| formula | case | theory | shortest adsorbate-to-substrate C–Ru bond distance [Å] | C–H bond length in the adsorbate [Å] |
|---|---|---|---|---|
| CH3 adsorbed on Ru(0001) precovered with 1.3 PhEt per nm² | 1.59 nm² cell, PhEt: ethylbenzene | rev-vdW-DF2 | 2.29 | 1.12 |